Simulation summary

With LDA, we obtain for a (001) surface slab of intermetallic Au₅Cu₄ (about 7 Å thick, with Ag for the outermost Au) a work function Φ of 4.41 eV.